First-principles data

Sc2BiSbTe6 (Pm) | SevenNet-0+D3(BJ) (machine-learned potential) | wavenumber of the lowest-lying optical phonon at the Brillouin zone centre (negative if imaginary) 38.28 cm-1
Rb4PtAs2 (R-3m) | DFT (PBEsol) | wavenumber of the lowest-lying optical phonon at the Brillouin zone centre (negative if imaginary) 39.27 cm-1
V2WRh (P4/mmm) | DFT (PBEsol) | wavenumber of the lowest-lying optical phonon at the Brillouin zone centre (negative if imaginary) 134.3 cm-1
ZrNiGe (P4/nmm) | DFT (PBEsol) | wavenumber of the lowest-lying optical phonon at the Brillouin zone centre (negative if imaginary) 112.2 cm-1
Cu4Zn3Al2 (P-3m1) | PET-OMat-S (machine-learned potential) | wavenumber of the lowest-lying optical phonon at the Brillouin zone centre (negative if imaginary) 60.11 cm-1
TiMnFeCo (F-43m) | SevenNet-0 (machine-learned potential) | wavenumber of the lowest-lying optical phonon at the Brillouin zone centre (negative if imaginary) 91.87 cm-1
IrNiGe2 (Pmc21) | PET-OMat-S (machine-learned potential) | wavenumber of the lowest-lying optical phonon at the Brillouin zone centre (negative if imaginary) 87.26 cm-1
Ba2In2Bi2P (C2/m) | DFT (PBEsol) | wavenumber of the lowest-lying optical phonon at the Brillouin zone centre (negative if imaginary) 35.09 cm-1
MgRhPdZn (F-43m) | DFT (PBEsol) | wavenumber of the lowest-lying optical phonon at the Brillouin zone centre (negative if imaginary) 161.0 cm-1
Y2PdGa (Fm-3m) | DFT-LDA | wavenumber of the lowest-lying optical phonon at the Brillouin zone centre (negative if imaginary) 40.10 cm-1
Ti2Pd2InBi (I-42d) | SevenNet-0+D3(BJ) (machine-learned potential) | wavenumber of the lowest-lying optical phonon at the Brillouin zone centre (negative if imaginary) 48.65 cm-1
Ca2VIr3 (P63/mmc) | PET-OMAD-S (machine-learned potential) | wavenumber of the lowest-lying optical phonon at the Brillouin zone centre (negative if imaginary) 66.89 cm-1